DFT results

Formula	Symmetry	Method	Remark	Formation energy referenced to the F-43m phases of BAs and BSb [meV/atom]
cubic As3 B4 Sb1	P-43m, cubic	DFT-PBEsol	doubtful: it includes the strain energy of another functional's geometry	50.20